{"compound": "Ge1 S2 Y3", "space_group": "Immm", "method": "DFT-r2SCAN", "plasma frequency [eV]": 4.10, "rms Fermi velocity [×10⁵ m/s]": 7.66, "resistivity times mean free path [×10⁻¹⁶ Ω m²]": 22.7, "lowest plasma frequency [eV]": 3.80, "highest plasma frequency [eV]": 4.38, "resistivity times mean free path along best axis [×10⁻¹⁶ Ω m²]": 20.6}
{"compound": "Fe9 La2 Zr1", "space_group": "R-3m", "method": "DFT-r2SCAN", "plasma frequency [eV]": 3.18, "rms Fermi velocity [×10⁵ m/s]": 2.75, "resistivity times mean free path [×10⁻¹⁶ Ω m²]": 15.4, "lowest plasma frequency [eV]": 2.92, "highest plasma frequency [eV]": 3.30, "resistivity times mean free path along best axis [×10⁻¹⁶ Ω m²]": 13.3}
{"compound": "Sc6IrP2", "space_group": "P-62m", "method": "DFT-r2SCAN", "plasma frequency [eV]": 2.05, "rms Fermi velocity [×10⁵ m/s]": 2.55, "resistivity times mean free path [×10⁻¹⁶ Ω m²]": 31.2, "lowest plasma frequency [eV]": 1.46, "highest plasma frequency [eV]": 2.89, "resistivity times mean free path along best axis [×10⁻¹⁶ Ω m²]": 15.7}
{"compound": "Fe4 Hf3 Sc1", "space_group": "R-3m", "method": "DFT-r2SCAN", "plasma frequency [eV]": 4.54, "rms Fermi velocity [×10⁵ m/s]": 6.81, "resistivity times mean free path [×10⁻¹⁶ Ω m²]": 16.2, "lowest plasma frequency [eV]": 4.53, "highest plasma frequency [eV]": 4.54, "resistivity times mean free path along best axis [×10⁻¹⁶ Ω m²]": 16.2}
{"compound": "NbAuZnAl", "space_group": "Pmmm", "method": "DFT-r2SCAN", "plasma frequency [eV]": 4.51, "rms Fermi velocity [×10⁵ m/s]": 5.06, "resistivity times mean free path [×10⁻¹⁶ Ω m²]": 13.7, "lowest plasma frequency [eV]": 4.37, "highest plasma frequency [eV]": 4.63, "resistivity times mean free path along best axis [×10⁻¹⁶ Ω m²]": 12.2}
{"compound": "Ge3 La2 Sn1 Zn4", "space_group": "P-4m2", "method": "DFT-r2SCAN", "plasma frequency [eV]": 4.61, "rms Fermi velocity [×10⁵ m/s]": 7.61, "resistivity times mean free path [×10⁻¹⁶ Ω m²]": 19.5, "lowest plasma frequency [eV]": 1.77, "highest plasma frequency [eV]": 5.51, "resistivity times mean free path along best axis [×10⁻¹⁶ Ω m²]": 14.0}
{"compound": "Sr2AuZn4Al3", "space_group": "P-4m2", "method": "DFT-r2SCAN", "plasma frequency [eV]": 5.29, "rms Fermi velocity [×10⁵ m/s]": 6.68, "resistivity times mean free path [×10⁻¹⁶ Ω m²]": 13.2, "lowest plasma frequency [eV]": 4.40, "highest plasma frequency [eV]": 5.69, "resistivity times mean free path along best axis [×10⁻¹⁶ Ω m²]": 11.4}
{"compound": "B4 Cr1 V1", "space_group": "I-4m2", "method": "DFT-r2SCAN", "plasma frequency [eV]": 3.41, "rms Fermi velocity [×10⁵ m/s]": 3.38, "resistivity times mean free path [×10⁻¹⁶ Ω m²]": 15.4, "lowest plasma frequency [eV]": 1.35, "highest plasma frequency [eV]": 4.06, "resistivity times mean free path along best axis [×10⁻¹⁶ Ω m²]": 10.9}
{"compound": "ScMgRuCu", "space_group": "F-43m", "method": "DFT-r2SCAN", "plasma frequency [eV]": 3.23, "rms Fermi velocity [×10⁵ m/s]": 5.27, "resistivity times mean free path [×10⁻¹⁶ Ω m²]": 25.5}
{"compound": "La2 Sn2 Sr1", "space_group": "P4/mbm", "method": "DFT-r2SCAN", "plasma frequency [eV]": 1.37, "rms Fermi velocity [×10⁵ m/s]": 2.75, "resistivity times mean free path [×10⁻¹⁶ Ω m²]": 78.4, "lowest plasma frequency [eV]": 0.98, "highest plasma frequency [eV]": 1.94, "resistivity times mean free path along best axis [×10⁻¹⁶ Ω m²]": 41.7}
{"compound": "Ca5 Ga6 Sr1", "space_group": "Cmmm", "method": "DFT-r2SCAN", "plasma frequency [eV]": 5.50, "rms Fermi velocity [×10⁵ m/s]": 8.45, "resistivity times mean free path [×10⁻¹⁶ Ω m²]": 14.4, "lowest plasma frequency [eV]": 4.19, "highest plasma frequency [eV]": 6.14, "resistivity times mean free path along best axis [×10⁻¹⁶ Ω m²]": 11.6}
{"compound": "Ba1 Mn3 O6", "space_group": "C2/m", "method": "r2SCAN+U", "plasma frequency [eV]": 2.38, "rms Fermi velocity [×10⁵ m/s]": 4.40, "resistivity times mean free path [×10⁻¹⁶ Ω m²]": 39.4, "lowest plasma frequency [eV]": 0.59, "highest plasma frequency [eV]": 3.80, "resistivity times mean free path along best axis [×10⁻¹⁶ Ω m²]": 15.9}
{"compound": "Ca2 Ir12 P7", "space_group": "P-3", "method": "DFT-r2SCAN", "plasma frequency [eV]": 2.31, "rms Fermi velocity [×10⁵ m/s]": 2.41, "resistivity times mean free path [×10⁻¹⁶ Ω m²]": 24.2, "lowest plasma frequency [eV]": 2.12, "highest plasma frequency [eV]": 2.65, "resistivity times mean free path along best axis [×10⁻¹⁶ Ω m²]": 17.9}
{"compound": "Au1 Cu1 Ni2 Zn4", "space_group": "R-3m", "method": "DFT-r2SCAN", "plasma frequency [eV]": 6.61, "rms Fermi velocity [×10⁵ m/s]": 7.56, "resistivity times mean free path [×10⁻¹⁶ Ω m²]": 8.92, "lowest plasma frequency [eV]": 5.92, "highest plasma frequency [eV]": 6.92, "resistivity times mean free path along best axis [×10⁻¹⁶ Ω m²]": 8.29}
{"compound": "Cu1 Ga4 Mg2 Ni1", "space_group": "Amm2", "method": "DFT-r2SCAN", "plasma frequency [eV]": 5.67, "rms Fermi velocity [×10⁵ m/s]": 8.81, "resistivity times mean free path [×10⁻¹⁶ Ω m²]": 14.3, "lowest plasma frequency [eV]": 4.75, "highest plasma frequency [eV]": 6.87, "resistivity times mean free path along best axis [×10⁻¹⁶ Ω m²]": 10.3}
{"compound": "YbPdZn", "space_group": "Pnma", "method": "DFT-r2SCAN", "plasma frequency [eV]": 3.64, "rms Fermi velocity [×10⁵ m/s]": 3.89, "resistivity times mean free path [×10⁻¹⁶ Ω m²]": 15.4, "lowest plasma frequency [eV]": 3.16, "highest plasma frequency [eV]": 4.03, "resistivity times mean free path along best axis [×10⁻¹⁶ Ω m²]": 12.4}
{"compound": "Al1 F1 Ge1 Sr1", "space_group": "P4/nmm", "method": "DFT-r2SCAN", "plasma frequency [eV]": 0.89, "rms Fermi velocity [×10⁵ m/s]": 2.92, "resistivity times mean free path [×10⁻¹⁶ Ω m²]": 221, "lowest plasma frequency [eV]": 0.09, "highest plasma frequency [eV]": 1.09, "resistivity times mean free path along best axis [×10⁻¹⁶ Ω m²]": 148}
{"compound": "Sb2 Si2 Zr5", "space_group": "Cmce", "method": "DFT-r2SCAN", "plasma frequency [eV]": 1.99, "rms Fermi velocity [×10⁵ m/s]": 2.66, "resistivity times mean free path [×10⁻¹⁶ Ω m²]": 36.2, "lowest plasma frequency [eV]": 1.75, "highest plasma frequency [eV]": 2.11, "resistivity times mean free path along best axis [×10⁻¹⁶ Ω m²]": 31.3}
{"compound": "Al1 Nb3 Ru4", "space_group": "P4/mmm", "method": "DFT-r2SCAN", "plasma frequency [eV]": 4.13, "rms Fermi velocity [×10⁵ m/s]": 4.50, "resistivity times mean free path [×10⁻¹⁶ Ω m²]": 15.1, "lowest plasma frequency [eV]": 2.26, "highest plasma frequency [eV]": 4.80, "resistivity times mean free path along best axis [×10⁻¹⁶ Ω m²]": 11.3}
{"compound": "As1 Hf1 Pd5", "space_group": "P4/mmm", "method": "DFT-r2SCAN", "plasma frequency [eV]": 2.97, "rms Fermi velocity [×10⁵ m/s]": 3.69, "resistivity times mean free path [×10⁻¹⁶ Ω m²]": 22.7, "lowest plasma frequency [eV]": 2.97, "highest plasma frequency [eV]": 2.98, "resistivity times mean free path along best axis [×10⁻¹⁶ Ω m²]": 20.7}
{"compound": "Ag1 Am1 Ba1 S3", "space_group": "C2/m", "method": "r2SCAN+rVV10", "plasma frequency [eV]": 1.10, "rms Fermi velocity [×10⁵ m/s]": 1.84, "resistivity times mean free path [×10⁻¹⁶ Ω m²]": 79.7, "lowest plasma frequency [eV]": 0.38, "highest plasma frequency [eV]": 1.65, "resistivity times mean free path along best axis [×10⁻¹⁶ Ω m²]": 36.3}
{"compound": "P2 Rh1 Ti3", "space_group": "P-4m2", "method": "DFT-r2SCAN", "plasma frequency [eV]": 2.33, "rms Fermi velocity [×10⁵ m/s]": 2.00, "resistivity times mean free path [×10⁻¹⁶ Ω m²]": 19.6, "lowest plasma frequency [eV]": 1.81, "highest plasma frequency [eV]": 2.55, "resistivity times mean free path along best axis [×10⁻¹⁶ Ω m²]": 17.1}
{"compound": "Ga2 Ni1 Sr3", "space_group": "Pnma", "method": "DFT-r2SCAN", "plasma frequency [eV]": 1.99, "rms Fermi velocity [×10⁵ m/s]": 2.23, "resistivity times mean free path [×10⁻¹⁶ Ω m²]": 31.2, "lowest plasma frequency [eV]": 1.18, "highest plasma frequency [eV]": 2.87, "resistivity times mean free path along best axis [×10⁻¹⁶ Ω m²]": 16.6}
{"compound": "Mg23Ga6", "space_group": "Fm-3m", "method": "DFT-r2SCAN", "plasma frequency [eV]": 3.79, "rms Fermi velocity [×10⁵ m/s]": 5.70, "resistivity times mean free path [×10⁻¹⁶ Ω m²]": 21.1}